[r²SCAN] CdZnBe2Te4 (I-4, no. 82): E_form = -0.49 eV/atom
[r²SCAN] CeZr3C2N2 (P21/m): bulk modulus = 211 GPa
[DD-RSH-CAM with spin-orbit coupling] TlAgF2 (R-3m): calculated Eg^dir − Eg (DD-RSH-CAM) = 0.93 eV
[r2SCAN+rVV10] Li2Rh3Sn (P-3m1, no. 164), (10-14)-oriented surface: surface energy = 1.89 J m-2
[r²SCAN] Li3CuMgBeAl4Se2S8 (P1): magnetic moment per atom = 0.00 μB per atom
[r2SCAN+rVV10] MgZr4Pt4Au2Pb4Sn (I-4), (210) surface: surface energy = 1.42 J m-2
[r²SCAN] Zr3Ga2N2 (R-3m, no. 166), (0001)-oriented surface: surface energy = 0.80 J m-2
[HSE06, as a correction to r2SCAN+rVV10] Li2VF6 (C2/m), (20-1) surface: ionization energy (HSE06) = 9.13 eV, depth of the HSE06 conduction band edge below the vacuum level at the most stable surface = 5.86 eV
[RPBE] zirconium monogermanide (Cmcm, no. 63), (010)-oriented surface (remark: on (010), O next to Zr, H to Ge and Zr): dissociative adsorption barrier of gas-phase H2O (RPBE) = 0.52 eV, ΔE‡(H2O* dissociation, RPBE) = 0.90 eV, transition-state energy ETS for dissociative adsorption of H2O with the RPBE functional = 0.52 eV, RPBE energy of H2O fragments coadsorbed on neighboring sites = -0.16 eV
[r2SCAN+U] Bi2Mg8O11 (P2, no. 3): magnetic moment per atom = 0.00 μB per atom
[r²SCAN] NdAgO2 (R-3m, no. 166): cell volume per atom = 18.5 Å³/atom
[r2SCAN+rVV10] RbAl3SnAs4 (P3m1, no. 156): volumetric mass density = 4.13 g/cm^3, energy relative to competing phases = 34 meV/atom, cohesive energy = 3.62 eV/atom